AlGaS2Se in a single α-In2Se3-type layer with bottom-up stacking S, Al, Se, Ga, S (polar structure (tetrahedral metal below), homogeneous reversal with the lattice fixed, starting from tetrahedral metal below and octahedral above, s is the all-atom path length) was studied in r²SCAN+rVV10 (remark: not checked against measurements), where its middle anion height relative to the mean metal height, up positive, at s = 4.58 Å equals -0.36 Å.